indium arsenide [F-43m, no. 216], pure shear stress on the (001) plane in the [110] direction by r2SCAN (remark: not checked against measurements) -> engineering shear strain γ<sub>m</sub> corresponding to the stress maximum 31.5 %
TiAl [P4/mmm], L10 structure, in shear on (001) along [100], other stresses relaxed by PBEsol (remark: not checked against measurements; in r2SCAN an instability sets in before the peak) -> engineering shear strain γ<sub>m</sub> corresponding to the stress maximum 21 %